Task: estimate the CHGNet 0.3.0 (machine-learned potential) result for monoclinic Cr1 K1 La1 O3 (space group C2, no. 5) (+2.4% biaxial strain in (001), no Poisson relaxation).
Answer: energy relative to the unstrained cell 10.23 meV/atom and mean in-plane stress, positive in tension 4.203 GPa

Q: What does MACE-MPA-0 (machine-learned potential) give for orthorhombic O6 Si2 Sn1 (space group C222, no. 21) ((001) in-plane biaxial strain of -1.6%)?
A: The energy relative to the unstrained cell is 2.404 meV/atom and the mean in-plane stress, positive in tension is -1.453 GPa.

Q: What does SevenNet-0 (machine-learned potential) give for FeSn2 (space group Fmmm) (+2% uniaxial strain along [001], other dimensions held)?
A: The energy relative to the unstrained cell is 3.047 meV/atom and the uniaxial stress, positive in tension is 2.567 GPa.

Task: estimate the GFN1-xTB (tight binding) result for anatase titanium dioxide (space group I4₁/amd, no. 141) (-2.25% axial strain in the [001] direction).
Answer: energy relative to the unstrained cell 1.207 meV/atom and uniaxial stress, positive in tension -1.700 GPa

Q: What does MACE-MPA-0 (machine-learned potential) give for Zn4AlVO8 (space group P2/m) (+1.6% uniaxial strain along [001])?
A: The energy relative to the unstrained cell is 1.497 meV/atom and the uniaxial stress, positive in tension is 2.842 GPa.

Q: What does MACE-MPA-0 (machine-learned potential) give for hexagonal Mo2 N3 Nb1 (space group P6̄, no. 174) (-0.75% axial strain in the [0001] direction)?
A: The energy relative to the unstrained cell is 0.511 meV/atom and the uniaxial stress, positive in tension is -1.911 GPa.

Task: estimate the MACE-MPA-0 (machine-learned potential) result for trigonal C2 Nb2 Ta1 W1 (space group P3m1, no. 156) ((0001) in-plane biaxial strain of -2%).
Answer: energy relative to the unstrained cell 17.70 meV/atom and mean in-plane stress, positive in tension -10.86 GPa

Q: What does PET-OMat-S (machine-learned potential) give for Mg3ZnO4 (space group Pm-3m) (+0.5% uniaxial strain along [110])?
A: The energy relative to the unstrained cell is 0.186 meV/atom and the uniaxial stress, positive in tension is 1.250 GPa.

Q: What does PBE+D4 give for cubic perovskite lanthanum aluminate ((111) in-plane biaxial strain of -2%)?
A: The energy relative to the unstrained cell is 13.62 meV/atom and the mean in-plane stress, positive in tension is -10.10 GPa.

Task: estimate the PET-MAD-S 1.6 (machine-learned potential) result for orthorhombic Al1 As1 Ti1 (space group Fdd2, no. 43) ((001) in-plane biaxial strain of +2.4%).
Answer: energy relative to the unstrained cell 15.53 meV/atom and mean in-plane stress, positive in tension 6.251 GPa

Task: estimate the r2SCAN result for a 2D slab of tungsten ditelluride (WTe₂) (+1% equibiaxial in-plane strain).
Answer: energy relative to the unstrained cell 2.468 meV/atom and mean in-plane stress, positive in tension 1.096 N/m

Task: estimate the r2SCAN result for tetragonal N2 Sc1 Y1 (space group P4/mmm, no. 123) (+2% axial strain in the [110] direction).
Answer: energy relative to the unstrained cell 4.728 meV/atom and uniaxial stress, positive in tension 5.762 GPa

Task: estimate the PBEsol result for orthorhombic perovskite barium metaplumbate (+1% axial strain in the [100] direction).
Answer: energy relative to the unstrained cell 0.645 meV/atom and uniaxial stress, positive in tension 1.528 GPa

Q: What does EAM (force field) give for monoclinic Co1 Cu1 Fe2 (space group P2/m, no. 10) ((001) in-plane biaxial strain of +3.6%)?
A: The energy relative to the unstrained cell is 22.17 meV/atom and the mean in-plane stress, positive in tension is 7.588 GPa.

Task: estimate the r2SCAN result for orthorhombic yttrium orthoaluminate (YAlO₃) (space group Imma, no. 74) ([100] axis strained by -2.25%, remaining dimensions unchanged).
Answer: energy relative to the unstrained cell 7.167 meV/atom and uniaxial stress, positive in tension -9.851 GPa

Q: What does PET-MAD-S 1.6 (machine-learned potential) give for WMoSi4 (space group C2/m) (-4.5% biaxial strain in the (001) plane, other dimensions held)?
A: The energy relative to the unstrained cell is 98.69 meV/atom and the mean in-plane stress, positive in tension is -30.08 GPa.